Simulation summary

Compound; Symmetry; Functional; D(EF) with spin-orbit interaction [per eV per atom]
ScAuIn; P-62c; r2SCAN; 0.24